Simulation summary

Q: What does PET-OMat-S (machine-learned potential) give for Lu3RhO (space group R-3c, rhombohedral) (remark: without LO-TO splitting)?
A: The top optical phonon is 348 cm-1.

Task: estimate the HSE06 hybrid DFT result for Zn3ScInSe6 (space group R3, rhombohedral).
Answer: mean electron mass 0.21 m_e

When Y2O3 (B, C2/m) at ambient pressure is measured, the refractive index is 1.97 (at 589 nm).
Task: estimate the r2SCAN meta-GGA result for B-type yttrium oxide (at 5 GPa).
Answer: onset of strong absorption (10 per μm) 5.574 eV, reflectance at 589 nm 11.85 %, refractive index at 589 nm 2.050, extinction coefficient at 589 nm 0.000, refractive index at 193 nm 2.657 and extinction coefficient at 193 nm 0.533

Q: What does r²SCAN+rVV10 give for Re2MoTe6 (space group C2/m)?
A: The lattice constant a is 17.48 Å, the lattice constant b is 3.462 Å, the lattice constant c is 8.175 Å, the density is 9.049 g/cm³, the mean distance to the nearest neighbour is 2.658 Å and the β of the conventional cell is 113.8 °.

Task: estimate the PET-OMat-S (machine-learned potential) result for SrAg2Ga3 (space group P6/mmm) (remark: without LO-TO splitting).
Answer: top optical phonon 190 cm-1

Task: estimate the HSE06 hybrid DFT result for BaSrP2O6 (space group Cm, monoclinic).
Answer: calculated band gap 1.4 eV

Task: estimate the rev-vdW-DF2 result for HfMoSnS6 (space group Cm).
Answer: energy of formation -0.9 eV/atom

Task: estimate the DFT (PBEsol) result for Ti4InCN2 (space group P-6m2, hexagonal).
Answer: density of states within about 0.2 eV of the Fermi level 0.446 states/eV per atom

When AgGaTe2 (I-42d) is measured, the formation enthalpy is -119.6 kJ/mol (298 K, EMF).
Q: What does r2SCAN meta-GGA give for silver gallium telluride (space group Amm2, orthorhombic)?
A: The energy of formation is -0.2 eV/atom.

Task: estimate the HSE06 hybrid DFT result for Ag2CdSnSe3Te (space group Cm).
Answer: energy of formation -0.4 eV/atom

Experiment gives unstrained Cd2GeO4 (amorphous) an optical gap of 3.4 eV.
Task: estimate the MN12-SX result for Cd2GeO4 (space group Pbam) (on the lattice of Cd2SnO4).
Answer: calculated band gap 1.6 eV

Task: estimate the r2SCAN meta-GGA result for NbGeSi2O8 (space group Pm).
Answer: density 5.318 g/cm³, mean distance to the nearest neighbour 1.828 Å, lattice constant a 4.415 Å, lattice constant b 2.775 Å, lattice constant c 8.912 Å and β of the conventional cell 90.81 °